Calculated properties

We ran r2SCAN+rVV10 on the band of the symmetric Ru-C stretch of CH bonded to two C and Ru (one mode per cell) at the reacting site after the step RuCp2 → Ru(C5H5)* + C5H5* on clean (111) surface of rhodium (slab model with a cell area of 1.0 nm²) (remark: not checked against measurements; the product may have lower forms) and found that its infrared band strength per cell for out-of-plane polarisation is 0.8 km/mol.